{"formula": "K3H", "sg": "P-3m1", "xc": "DFT (PBEsol)", "resistivity at 300 K of a square wire 8 nm wide [μΩ cm]": 23.4}
{"formula": "In9Ir2Ba", "sg": "P6/mmm", "xc": "DFT (PBEsol)", "resistivity at 300 K of a square wire 8 nm wide [μΩ cm]": 58.9}
{"formula": "SnPbMg2Ba", "sg": "P4/nmm", "xc": "DFT (PBEsol)", "resistivity at 300 K of a square wire 8 nm wide [μΩ cm]": 41.2}
{"formula": "WTiC2", "sg": "P63/mmc", "xc": "DFT (PBEsol)", "resistivity at 300 K of a square wire 8 nm wide [μΩ cm]": 78.6}